DFT results

Compound	Symmetry	Functional	Result	experiment
Pb3Zn3V2TeO14	P321	HSE06 hybrid DFT	electronic contribution to the dielectric constant 3.83; wavenumber of the lowest optical phonon at the Γ point -20 1/cm; highest optical phonon frequency for q → 0 including the nonanalytic term 942 1/cm	-
βII-lithium iron silicate	-	HSE06, on the structure from r2SCAN+U	electronic contribution to the dielectric constant 2.91	-
monoclinic AlNbO4	C2/m	HSE06 hybrid DFT	electronic contribution to the dielectric constant 3.70; wavenumber of the lowest optical phonon at the Γ point 125 1/cm; highest optical phonon frequency for q → 0 including the nonanalytic term 1065 1/cm	-
KZrF₅	#14	PBE0	electronic contribution to the dielectric constant 1.97; wavenumber of the lowest optical phonon at the Γ point 34 1/cm; highest optical phonon frequency for q → 0 including the nonanalytic term 616 1/cm	-
Y₃In₂Ga₃O₁₂ garnet	-	r2SCANh	electronic contribution to the dielectric constant 3.71; wavenumber of the lowest optical phonon at the Γ point 86 1/cm; highest optical phonon frequency for q → 0 including the nonanalytic term 732 1/cm	-
aluminum antimonide	#216	r2SCAN meta-GGA	electronic contribution to the dielectric constant 10.20; wavenumber of the lowest optical phonon at the Γ point 315 1/cm; highest optical phonon frequency for q → 0 including the nonanalytic term 334 1/cm	electronic permittivity = 10.24 (cubic)
Sr₂GaSbO₆	#87	r2SCAN meta-GGA	electronic contribution to the dielectric constant 4.00; wavenumber of the lowest optical phonon at the Γ point 35 1/cm; highest optical phonon frequency for q → 0 including the nonanalytic term 778 1/cm	-
K₂Si₂S₅	#15	r2SCAN meta-GGA	electronic contribution to the dielectric constant 3.63	-
Ag3SbO4	P4122	HSE06 hybrid DFT	electronic contribution to the dielectric constant 4.89; wavenumber of the lowest optical phonon at the Γ point -12 1/cm; highest optical phonon frequency for q → 0 including the nonanalytic term 654 1/cm	-
BaAg2SnS4	I222	r2SCAN meta-GGA	electronic contribution to the dielectric constant 6.15	-
CuAu-ordered Ga₂SbAs	-	HSEsol	electronic contribution to the dielectric constant 12.79; wavenumber of the lowest optical phonon at the Γ point 68 1/cm; highest optical phonon frequency for q → 0 including the nonanalytic term 267 1/cm	-
CuMg₂V₂O₈	#14	HSE06, on the structure from r2SCAN+U	electronic contribution to the dielectric constant 3.86	-
Sc₃Al₅O₁₂	#230	r2SCANh	electronic contribution to the dielectric constant 3.55; wavenumber of the lowest optical phonon at the Γ point 136 1/cm; highest optical phonon frequency for q → 0 including the nonanalytic term 937 1/cm	-
SmInS₃	#26	r2SCAN meta-GGA	electronic contribution to the dielectric constant 7.17	-
Mg₃VO₄	#221	HSE06, on the structure from r2SCAN+U	electronic contribution to the dielectric constant 3.51	-
strontium pyrotantalate	#12	r2SCAN meta-GGA	electronic contribution to the dielectric constant 3.09; wavenumber of the lowest optical phonon at the Γ point 75 1/cm; highest optical phonon frequency for q → 0 including the nonanalytic term 918 1/cm	-